Crystal & System & Theory & Remark & Defect density required to reduce the lattice thermal conductivity by 10% at 300 K [per cm³] & Defect density required to reduce the lattice thermal conductivity by 50% at 300 K [per cm³] \\
\hline
GaN & W dopant on a Ga site, charge state +3, free-carrier scattering neglected, directionally averaged & PBEsol (partly with r2SCAN force constants) + T-matrix and Boltzmann transport & the same calculation in r2SCAN missed its lab check on dopants that give free carriers; the defect's scattering is probably a little low; from a small supercell, whose images affect the defect strongly & 3.1e+18 & 4.7e+19 \\